Q: What does PBEsol on HSE06 geometries give for the Sc_{Zr}–N_{O} pair in m-zirconium dioxide (charge +1, spin 1/2, on the O site with 3 Zr at a mean 2.09 Å, about C1 symmetry, nucleus: Zr with 6 O at 2.06 to 2.27 Å and 1 N at 2.25 Å, 2.25 Å from the atom with the most spin) (remark: the isotropic part lacks core polarization)?
A: The Zr-91 spin-dipolar hyperfine constant A_dip (A∥ = A_iso + 2A_dip) is 0.63 MHz.